double perovskite LiLa₂SbO₆ / r2SCAN meta-GGA / magnetic moment: 0.00 μB per atom
Cu2HgSnSe3S (space group Cm) / HSE06 hybrid DFT / calculated least direct gap: 0.43 eV
Ca2AlNbO6 (space group Fm-3m) / r2SCAN+rVV10 / bulk modulus: 195 GPa
Zr₄BN (space group R3̄m, no. 166) / r2SCAN meta-GGA / density: 6.17 g/cm³ / energy above competing phases: 150 meV/atom / cohesive energy: 6.43 eV/atom / states at Fermi level: 0.69 per eV per atom